Crystal	Space group	Case	Method	Net magnetic moment [μB/atom]	measured
Rb2MnSe2	No. 72	+5.4% shear strain between [010] and [100]	GGA-PBE	1.00	-
VSnTe4	P-3m1	-	PBE+D3(BJ)	0.23	-
LiMnPO4	No. 82	-	revPBE	0.71	-
V2Te3	No. 148	-	DFT-LDA	0.66	-
Ba4MnO5	I4/m	-	r²SCAN	0.00	-
CoCuAl	No. 74	-	WC	0.29	-
FePdB2	I-4m2	-	r²SCAN	0.36	-
AlFeP2S6	-	atomically thin sheet, +1.2% uniaxial strain along a shortest lattice vector	GGA-PBEsol	0.30	-
LiMn2Se4	No. 227	-	GGA-PBE	0.99	-
CdMnS2	No. 8	+2.4% uniaxial strain along [100], other dimensions held	GGA-PBEsol	1.25	-
Fe	Im-3m	spins alternating (001) planes	DFT-LDA	0.00	Fe (Im-3m): saturation moment per atom 2.18 μB (mean moment per iron atom)
Fe2AsO5	Imma	-	GGA-PBEsol	0.00	-